{"formula": "Pd₄Cu₅Au₂", "sg": "C2/m, No. 12", "xc": "DFT (r2SCAN)", "N_4d(E_F) of Pd in states/(eV·Pd atom)": 0.36, "N_3d(E_F) of Cu in states/(eV·Cu atom)": 0.12, "N_5d(E_F) of Au in states/(eV·Au atom)": 0.083}
{"formula": "CaLa₂Se₃", "sg": "Immm, No. 71", "xc": "r²SCAN+rVV10", "calcium electric field gradient (V_zz) [×10²¹ V/m²]": 0.66, "asymmetry parameter η of the Ca EFG tensor": 0.33, "unsigned quadrupole coupling constant (QCC) of Ca [MHz]": 0.653, "max. NQR freq. (Ca) [MHz]": 0.138, "lanthanum electric field gradient (V_zz) [×10²¹ V/m²]": 1.17, "asymmetry parameter η of the La EFG tensor": 0.61}
{"formula": "ZrRh₃B", "sg": "Pm-3m, No. 221", "xc": "DFT (r2SCAN)", "stiffness coefficient c11 [GPa]": 420, "stiffness coefficient c12 [GPa]": 144, "stiffness coefficient c44 [GPa]": 88.2}
{"formula": "C17H15IO2S", "sg": "P-1", "xc": "r²SCAN+rVV10", "ΔE_f [eV/atom]": -0.08}
{"formula": "Mg₃Ru₃Ga₂B", "sg": "P-62m, No. 189", "case": "Ru-99 Moessbauer spectrometry", "xc": "DFT (r2SCAN)", "ruthenium isomer shift referenced to metallic ruthenium [mm/s]": -0.43, "signed quadrupole coupling constant (QCC) of Ru [mm/s]": 0.11, "ruthenium electric field gradient (V_zz) [×10²¹ V/m²]": 1.41, "asymmetry parameter η of the Ru EFG tensor": 0.04}
{"formula": "NaAlAs2O7", "sg": "P21/c", "xc": "DFT (r2SCAN)", "average Bader charge of Na [e]": 0.90, "average Bader charge of Al [e]": 2.62, "average Bader charge of As [e]": 2.87, "average Bader charge of O [e]": -1.32}
{"formula": "Ca₄Ni₂Ga₃", "sg": "C2/m, No. 12", "xc": "DFT (r2SCAN)", "Drude plasma frequency [eV]": 3.29, "RMS Fermi velocity [×10⁵ m/s]": 4.46, "interconnect figure of merit ρλ [×10⁻¹⁶ Ω m²]": 22.7, "minimum plasma frequency [eV]": 2.71, "plasma frequency along the direction where it is highest [eV]": 4.11, "product of bulk resistivity and mean free path (ρ_0λ) along the optimal axis [×10⁻¹⁶ Ω m²]": 16.6}
{"formula": "Ca₅MnP₄", "sg": "Cm, No. 8", "xc": "r²SCAN shifted to the HSE06 gap", "n_∞": 2.78, "high-frequency dielectric constant ε_∞": 7.74, "real refractive index (589 nm)": 3.41, "Δn(λ → ∞)": 0.055, "Δn(589 nm)": 0.154, "threshold energy for direct absorption of 1 per micrometer [eV]": 2.02}